First-principles data

crystal  space group  method  remark  highest-frequency Γ mode without LO–TO splitting [1/cm]
Ca2 Cl3 O2  C2/m, no. 12  DFT-HSE06  without LO-TO splitting  1229